Calculated properties

At the r2SCAN+rVV10 level, a neutral mercury monovacancy in MgHg$_2$Te$_3$ (space group Cc) (Hg-rich conditions) shows a defect formation enthalpy ΔH$_f$ of 1.75 eV.

According to r²SCAN, a neutral oxygen monovacancy in cubic BaSnO$_3$ (O-rich conditions) has a defect formation enthalpy ΔH$_f$ of 4.41 eV.

According to r²SCAN, a neutral oxygen monovacancy in PbGaO(BO$_3$) (space group Pnma) (O-rich conditions) has a defect formation enthalpy ΔH$_f$ of 4.88 eV.

According to r²SCAN, a neutral nitrogen monovacancy in ZnAl$_2$SnN$_4$ (space group I$\bar{4}$2m) (N-rich conditions) has a defect formation enthalpy ΔH$_f$ of 3.25 eV.